Calculated properties

1. Ga vacancy near the Al2O3/As-terminated In0.5Ga0.5As(001) interface, 8.3 Å into the In0.5Ga0.5As from interface 1, the upper As-terminated (001) face of In0.5Ga0.5As against Al2O3, at a site bonded to 4 As: HSE06 hybrid DFT (remark: one site in one model; a metastable level; not converged with the cell's size; a broken-symmetry spin state; this method missed its lab check) position of the vertical -1 → -2 level above the top of the valence band of In0.5Ga0.5As 0.35 eV, reorganization energy in the final charge state, q = -1 → -2 0.20 eV, position of the vertical -2 → -1 level above the top of the valence band of In0.5Ga0.5As 0.02 eV, reorganization energy in the final charge state, q = -2 → -1 0.13 eV, total mass-weighted displacement, -1/-2 4.3 amu^½ Å